{"formula": "hexagonal TiZrSnC", "sg": "P6̄m2", "xc": "DFT-PBEsol", "lowest optical phonon at the zone centre (negative if imaginary) [cm⁻¹]": 68.74, "resistivity from phonons at 300 K (in the basal plane) [μΩ cm]": 13.87, "resistivity from phonons at 300 K (along c) [μΩ cm]": 44.28, "electron-phonon coupling constant λ": 0.310, "electrons' mean free path at 300 K [nm]": 8.801}
{"formula": "tetragonal Ti₃Pt₄", "sg": "I4/mmm", "case": "with the lattice vectors of Ti₃Cu₄", "xc": "DFT-PBEsol", "lowest optical phonon at the zone centre (negative if imaginary) [cm⁻¹]": 80.94}
{"formula": "tetragonal Ba₄Ge₃O₁₀", "sg": "I4/mmm", "xc": "DFT-r2SCAN", "lowest optical phonon at the zone centre (negative if imaginary) [cm⁻¹]": 65.86}
{"formula": "orthorhombic K₂AuAs", "sg": "Cmcm", "xc": "PET-OMAD-S+D3(BJ) (machine-learned potential)", "lowest optical phonon at the zone centre (negative if imaginary) [cm⁻¹]": 52.08}
{"formula": "cubic HfTa₃CN₃", "sg": "Pm3̄m", "xc": "DFT-r2SCAN", "lowest optical phonon at the zone centre (negative if imaginary) [cm⁻¹]": 70.04}
{"formula": "cubic Sc₂TiAl", "sg": "Fm3̄m", "xc": "PET-OMat-S (machine-learned potential)", "lowest optical phonon at the zone centre (negative if imaginary) [cm⁻¹]": 162.9}
{"formula": "orthorhombic InGaS₃", "sg": "Cmc2₁", "case": "-0.75% equibiaxial strain in (010)", "xc": "PET-OMat-S+D3(BJ) (machine-learned potential)", "lowest optical phonon at the zone centre (negative if imaginary) [cm⁻¹]": 39.61}
{"formula": "SnGe2", "sg": "I41/amd", "xc": "DFT-PBEsol", "remark": "metallic, and in good metals electrons carry most of the heat; the lattice part leaves out scattering by electrons, so may be too high", "lowest optical phonon at the zone centre (negative if imaginary) [cm⁻¹]": 51.87, "mean lattice thermal conductivity at 300 K [W/(m K)]": 22.20, "lattice thermal conductivity across the c axis at 300 K [W/(m K)]": 23.61, "mean lattice thermal conductivity at 300 K with a single isotope of each element [W/(m K)]": 23.87}